DFT results

Al3Zr4C6 (space group P6_3/mmc) was studied in r2SCAN, where its cell volume per atom equals 12 Å^3/atom.